When an O atom (bonded to 1 In and 2 Ga; 3.01 Å from the defect) at an O vacancy holding two H (charge +2; as one H on metal and a hydroxyl; the missing O was bonded to 3 In and 1 Zn; nearest metals In at 1.8 Å, Zn at 2.0 Å, In at 2.4 Å, In at 2.6 Å and Ga at 3.5 Å) in InGaZnO4 in the amorphous phase is calculated with r2SCAN meta-GGA (remark: such values missed their lab check; a learned potential made the glass; includes a lasting rearrangement of the glass), the C_Q (e²qQ/h) of ¹⁷O is 5.51 MHz and the η (EFG) is 0.44.